Calculated properties

Crystal & System & Theory & Remark & Outward kinetic energy left to the AlF3 once it has escaped (estimated after a recoil of 6.767 eV) [eV] \\
\hline
fluorinated α-Al2O3(0001), with 15.3 bridging F per nm², then modified (O replaced by 2 F: 2.9 per nm²) & recoil ejection of AlF from the surface, kick along the outward normal to the group AlF as a whole, which has 5 Al-F bonds to the surface and whose Al lies 1.35 Å below the highest atom, 1.37 nm² cell at 0 K & r2SCAN molecular dynamics & not checked against measurements; may be off, as the trajectory didn't conserve energy well & 0.07 \\